First-principles data

gas-phase dissociation Co(CO)2(NO)(NCMe)⁺ → Co(CO)2(NO)⁺ + MeCN, NCMe: acetonitrile by ωB97M-V//ωB97X-D3(BJ) (remark: not checked against measurements; spin-contaminated) -> ΔE of dissociation at 0 K 1.74 eV
gas-phase dissociation Ag(MeCp)⁺ (rearranged) → Ag + MeCp⁺ by ωB97M-V//ωB97X-D3(BJ) (remark: not checked against measurements; a ground state's spin is unsure) -> ΔE of dissociation at 0 K 2.64 eV
gas-phase dissociation SeMeBr⁺ → SeBr + CH3⁺ by ωB97M-V//ωB97X-D3(BJ) (remark: not checked against measurements) -> ΔE of dissociation at 0 K 3.65 eV
gas-phase fragmentation of the RhF anion to F⁻ and neutral Rh by ωB97M-V//ωB97X-D3(BJ) (remark: not checked against measurements; a ground state's spin is unsure; an atom's spin-orbit lowering may be too small) -> ΔE of dissociation at 0 K 1.98 eV
the gas-phase dissociation MoF2Cl4⁻ → MoF2Cl3 + Cl⁻ by ωB97M-V//ωB97X-D3(BJ) (remark: not checked against measurements; far from the other functionals) -> ΔE of dissociation at 0 K 2.80 eV
gas-phase dissociation Ga(CH2Ph)Cl2⁺ → GaCl2⁺ + CH2Ph by ωB97M-V//ωB97X-D3(BJ) (remark: not checked against measurements) -> ΔE of dissociation at 0 K 2.36 eV
gas-phase dissociation GeH(NMe2)2⁺ → Ge(NMe2)2⁺ + H by ωB97M-V//ωB97X-D3(BJ) (remark: not checked against measurements) -> ΔE of dissociation at 0 K 2.77 eV
the gas-phase dissociation InMe2(NHtBu)⁻ → InMe(NHtBu) + CH3⁻ by ωB97M-V//ωB97X-D3(BJ) (remark: not checked against measurements) -> ΔE of dissociation at 0 K 3.00 eV
CCl2⁺ formation from gaseous CFCl2⁺ by neutral loss of F by ωB97M-V//ωB97X-D3(BJ) (remark: not checked against measurements) -> ΔE of dissociation at 0 K 5.22 eV
the gas-phase dissociation SiHMe2Cl⁻ → SiHMe2 + Cl⁻ by ωB97M-V//ωB97X-D3(BJ) (remark: not checked against measurements; the ion is at best metastable) -> ΔE of dissociation at 0 K 0.66 eV
cleavage of free CHF2Cl⁺ into CF2Cl and H with the charge retained on the H fragment by ωB97M-V//ωB97X-D3(BJ) (remark: not checked against measurements; may be wrong, to judge by measurements) -> ΔE of dissociation at 0 K 5.89 eV
AlH2(SiH3)⁻(g) → AlH2⁻(g) + SiH3(g) by ωB97M-V//ωB97X-D3(BJ) (remark: not checked against measurements) -> ΔE of dissociation at 0 K 2.63 eV
gas-phase dissociation AlMe(hfac)⁺ → Al(hfac) + CH3⁺, hfac: hexafluoroacetylacetonato by ωB97M-V//ωB97X-D3(BJ) (remark: not checked against measurements) -> ΔE of dissociation at 0 K 5.80 eV
bond cleavage in gaseous MnOCl2⁻ yielding MnOCl⁻ and a neutral Cl atom by ωB97M-V//ωB97X-D3(BJ) (remark: not checked against measurements; the double hybrid and the other functionals disagree; spin-contaminated) -> ΔE of dissociation at 0 K 3.75 eV
gas-phase dissociation BH2(NHMe)⁺ → BH2 + NHMe⁺ (rearranged) by ωB97M-V//ωB97X-D3(BJ) (remark: not checked against measurements) -> ΔE of dissociation at 0 K 2.12 eV
gas-phase dissociation Hf(NMe2)3(OH)⁺ → Hf(NMe2)3 + OH⁺ by ωB97M-V//ωB97X-D3(BJ) (remark: not checked against measurements) -> ΔE of dissociation at 0 K 11.73 eV